Computed values

Q: What does r²SCAN+rVV10 give for a surface O atom (bonded to Ta, and to Si of the adsorbate; accepting an H bond from O; 1.2 Å below the adsorbate-free surface's top heavy atom) beside reacted SiCl4 (split into Cl3Si (on O) and Cl (with no bond to the surface)) on amorphous Ta2O5 with 4.7 OH groups/nm² (adsorbed at an areal density of 0.79/nm²) (remark: one small patch, and a learned potential made the glass; the surface is metastable, as it has a lower form; other products may be lower)?
A: The bond length O-Ta is 1.99 Å, the bond length O-Si (to the adsorbate) is 1.60 Å and the hydrogen-bond length from H to its acceptor (accepted from O) is 2.17 Å.